amorphous InGaZnO_x (In/Ga/Zn molar ratio 4/1/1), In atom (bonded to 5 O; 2.60 Å from the defect) at an O vacancy holding two H (charge +2; as one H on metal and a hydroxyl; the missing O was bonded to 3 In and 1 Zn; nearest metals Zn at 1.9 Å, In at 2.1 Å, In at 2.2 Å, In at 2.4 Å and In at 3.6 Å); LAK on r2SCAN geometries (remark: such values missed their lab check, which had only other elements; a learned potential made the glass); C_Q(¹¹⁵In) -204 MHz
rutile tin(IV) oxide, hydrogen diffusing interstitially, path: the lowest for long-range travel along one line, charge +1; HSE (remark: not checked against measurements); migration energy 0.79 eV; migration volume (positive if pressure raises the barrier) -0.7 Å³; strain derivative of the migration barrier for biaxial strain in the (001) plane (tensile positive) 6 meV/%; lower limit over orientations of the slope of hopping barrier versus tensile strain, uniaxial loading along [100] -20 meV/%; maximum strain derivative of the migration barrier over orientations, uniaxial stress along [100] (tensile strain positive) 23 meV/%
gaseous PH2(NEt2), name: (diethylamino)phosphine; r2SCAN-D4//ωB97X-D3(BJ) (remark: not checked against measurements); IP_vert 8.21 eV; adiabatic ionisation energy 7.34 eV
electron-impact production of I⁺ from gaseous ZrI with neutral Zr and 2 free electrons in the final state; CCSD(T)//ωB97X-D3(BJ) (remark: not checked against measurements; includes a large, rough spin-orbit shift; a ground state's spin is unsure; an atom's spin-orbit lowering may be too small); thermochemical threshold at 0 K 13.28 eV
SiC (P63mc), F on C's site at the C core of the basal 30° Shockley partial, 4H polytype, Burgers vector 1/3⟨1-100⟩, line along ⟨11-20⟩, glide plane (0001), core structure: glide set, with its core atoms paired along the line, one defect per 12.3 Å of line; HSE06 on r2SCAN geometries (remark: not checked against measurements); stable q (core site, EF − EV = Eg/2) 1 e; thermodynamically stable defect charge state in bulk, midgap Fermi level 1 e; ε(+2/+1) − E_VBM,bulk at the core 0.98 eV; ε(+1/-1) − E_VBM,bulk at the core 1.88 eV; charge transition level ε(+3/+1) in the bulk, relative to the VBM 1.12 eV; charge transition level ε(+1/0) in the bulk, relative to the VBM 2.88 eV
cubic cadmium monosulfide (F-43m), boron dopant on a cadmium site; DD-RSH-CAM + a hydrogenic model with r2SCAN's band mass (remark: this method missed its lab check); charge-state transition level (+1/0) referenced to the VBM 2.65 eV; charge-state transition level (+1/0) under the CBM 0.03 eV
4H-SiC:N (P63mc, [N] = 1.0×10²¹ cm⁻³, 2.08% of C sites), periodic array of neutral dopants, site beside 4 Si (quasi-cubic), at the undoped r2SCAN lattice, site symmetry 3m, no spin-orbit coupling; HSE06 on r2SCAN geometries (remark: this method missed its lab check; another form is close in energy, and other methods may prefer it); calculated Δ(EC − EV) of the pristine host with the same density n of jellium-compensated electrons -0.034 eV; optical mass of the pristine host at the same free-electron density with compensating jellium 0.416 m_e; bare plasma frequency ωp of the dopant-free host with equally many electrons in jellium 1.83 eV
a-SiO2/a-InGaZnO4 interface with a nearby oxygen vacancy, 1.2 Å into the amorphous InGaZnO4 from interface 2, total charge +2, reaction: H in the O vacancy + H on a nearby anion → the vacancy + H2; HSE (remark: one path at one site in one model; the bonds that change differ from those named; an end point may not be fully relaxed; may include a change elsewhere in the stack; the path dips below its end; the reactants have a lower arrangement; not checked against measurements); EFS − EIS 0.15 eV
wz-AlN containing Mg and Zr at overall cation-site fractions of 12.5% and 12.5%, with both dopants limited to every other (0001) cation layer, stress-free, Al36Mg6Zr6N48 cell, single domain; LDA (remark: not checked against measurements); stiffness coefficient C11 319 GPa; stiffness coefficient C12 139 GPa; stiffness coefficient C13 122 GPa; stiffness coefficient C33 273 GPa; stiffness coefficient C44 91 GPa
the gas-phase dissociative electron attachment e⁻ + iPr-fmd → CH3CHNCHNCH(CH3)2⁻ + CH3, parent molecule: the neutral radical of the N,N'-diisopropylformamidinato ligand; PBE0-D3(BJ)//ωB97X-D3(BJ) (remark: not checked against measurements); thermochemical threshold at 0 K 1.10 eV
an O vacancy with added 2 H near the interface of amorphous HfO2 on amorphous InGaZn4O7, 1.8 Å into the amorphous InGaZn4O7 from interface 1; r²SCAN (remark: one site in one model; not checked against measurements); total energy gain from adding 2 free H atoms, charge state 0 throughout 4.61 eV
tetragonal MoSi2 (moly disilicide) (I4/mmm), free-standing wire, 1.02 nm across and running along [001],, 48 atoms per repeat, as Mo16Si32; PBEsol on rescaled r2SCAN geometries (remark: this method missed its lab check on elements' work functions); workfunction ϕ 4.37 eV
tetragonal hafnium(IV) oxide, arsenic dopant on an oxygen site, in the growth that favours it most, with chemical potentials relative to the elements of -0.22 eV for As and -4.59 eV for O; r2SCAN with HSE06 band edges (remark: not checked against measurements); E_form (EF at midgap) 4.03 eV
reaction Si2H6* → SiH3SiH2* + H* on Ni/Si-terminated NiSi(111) precovered with 1.9 acac per nm², 1.54 nm² cell, acac: acetylacetonate; harmonic transition-state theory on optB88-vdW//rev-vdW-DF2 (remark: the same calculation in rev-vdW-DF2 missed its lab check on clean surfaces' barriers; getting through the layer probably has a higher barrier; no saddle, as the path falls straight to the products); log10(k1/s⁻¹), forward step, T = 200 °C 10.0; log10(k1/s⁻¹), forward step, T = 300 °C 10.1; log10(k1/s⁻¹), forward step, T = 400 °C 10.2; log10(k_rev/s⁻¹) at 300 °C, per site at unit coverages 3.2; log10(reaction probability per collision from the gas) at 300 °C, site blocking by the layer ignored -0.4
CuO(iPr-amd) adsorbed on Cu(111), iPr-amd: N,N'-diisopropylacetamidinate; rev-vdW-DF2 (remark: this method missed its lab check); ΔE_form, energy zero set by solid Cu and CH4, NH3, H2O and H2 gases 6.84 eV
monoclinic InGaZnO4 (indium gallium zinc oxide) (P2/m), nitrogen dopant on an oxygen site complexed with a nitrogen dopant on an oxygen site, with its cations ordered, in its lowest form at each charge; HSE (remark: the pair may not be bound; not checked against measurements); relaxation volume for q = -2, EF at the VBM 2.4 Å³; ΔV_rel (q = -2, EF = EC) -5.0 Å³; strain derivative of the defect formation energy, dE_f/dε, for biaxial tension in the (001) plane, q = -2, EF at the VBM -151 meV/%; rate of change of formation energy with axial tensile strain, stress applied along [100] only, charge -2, electron chemical potential at the valence band maximum -45 meV/%
gas-phase reaction InH3 → InH + H2; transition-state theory on PBE0-D3(BJ) (remark: not checked against measurements); log10 of the high-pressure-limit unimolecular rate constant k∞ in s⁻¹ at 200 °C -9.7; log10 of the high-pressure-limit unimolecular rate constant k∞ in s⁻¹ at 300 °C -5.5; log10 of the high-pressure-limit unimolecular rate constant k∞ in s⁻¹ at 400 °C -2.6
α-Al2O3 (R-3c), N on O's site next to N on O's site, charge +2, C1 symmetry, local vibrational mode: the only one, mainly a stretch of N-N; HSE06 at r2SCAN's lattice (remark: its lab check passed, but had no case like this); mode frequency (harmonic) 1452 cm⁻¹
bare Ru(0001) versus β-Si3N4(0001) with 6.0 OH and 6.0 NH per nm², initial uptake of bis(ethylcyclopentadienyl)ruthenium after the inhibitor (dimethylamino)trimethylsilane (100 Pa; a layer with a one-molecule gap in each cell wherever it stays), precursor at 10 Pa; transition-state theory on optB88-vdW//r2SCAN+rVV10 (no better than guessing on published processes) (remark: r2SCAN+rVV10 missed its lab check on sticking probabilities; first steps on ideal surfaces, not a film's selectivity; the limits are for a further step that takes 1 s or no time; the slab has a lower form; this approach missed its lab check on selectivity; uptake on Ru(0001) may be too high; uptake on hydroxylated Si3N4 is rough); lower limit of log10 of the uptake rate on Ru(0001) over that on hydroxylated Si3N4 at 150 °C 0.0; log₁₀ of uptake rate on Ru(0001) over hydroxylated Si3N4 (upper limit, 150 °C) 15.0
a free-standing (112) film of 8 cation layers cut from tetragonal (P42/nmc) Hf0.5Zr0.5O2, indexed on a 3.6 × 3.6 × 5.2 Å cell, Hf and Zr in alternate planes, with 1 H2O taken up on each face per 37 Å² cell; r2SCAN+rVV10 (remark: not checked against measurements; it may have no barrier to the lower form; sensitive to the arrangement of H; only metastable); average net cation charge from Bader analysis in cation layer 1, counted from the termination with the higher vacuum level 2.64 e; average net cation charge from Bader analysis in cation layer 2, counted from the termination with the higher vacuum level 2.65 e; average net cation charge from Bader analysis in cation layer 3, counted from the termination with the higher vacuum level 2.69 e; average net cation charge from Bader analysis in cation layer 4, counted from the termination with the higher vacuum level 2.67 e; average net cation charge from Bader analysis in cation layer 5, counted from the termination with the higher vacuum level 2.68 e; average net cation charge from Bader analysis in cation layer 6, counted from the termination with the higher vacuum level 2.69 e
an isolated pair of neutral Cl and Ir atoms, lowest electronic state found, spin-unrestricted; scalar-relativistic r2SCAN; spin-squared expectation value ⟨S²⟩ at 0.3 Å 0.00; spin-squared expectation value ⟨S²⟩ at 0.35 Å 0.00; spin-squared expectation value ⟨S²⟩ at 0.4 Å 0.00; spin-squared expectation value ⟨S²⟩ at 0.45 Å 0.00; spin-squared expectation value ⟨S²⟩ at 0.5 Å 0.00; spin-squared expectation value ⟨S²⟩ at 0.6 Å 0.00
bond scission of adsorbed CH3NHCH2 that gives CH3NHCH* and H* on ruthenium (0001); r2SCAN+rVV10//rev-vdW-DF2 (remark: the same calculation in rev-vdW-DF2 missed its lab check); activation energy from the adsorbed reactant 0.35 eV
the gas-phase dissociation W(NH2)3 → W(NH2)2 + NH2; CCSD(T)//ωB97X-D3(BJ) (remark: not checked against measurements; a ground state's spin is unsure); bond dissociation energy at 0 K 4.09 eV
clean tungsten (110) surface, reaction [C4H7O]* + Ru(tmm)(CO)3 → [C4H7O]Ru(tmm)(CO)2* + CO (Ru(tmm)(CO)3 = tricarbonyl(trimethylenemethane)ruthenium) at a full inhibitor layer of butanal (bound by butanal → C4H7O* + ½ H2; 4.0 per nm²), less one molecule per cell,, 1.48 nm² cell, gas at 10 Pa; transition-state theory on r2SCAN+rVV10 (remark: not checked against measurements; from a constrained structure, not a true saddle; the product can fall back, so it assumes a further step that takes 1 s; with estimated vibrations); log10 of the net rate per site in s⁻¹ at 150 °C, ignoring competing reactions -5.1; log10 of the net rate per site in s⁻¹ at 250 °C, ignoring competing reactions -6.0; log10 of the net rate per site in s⁻¹ at 350 °C, ignoring competing reactions -5.0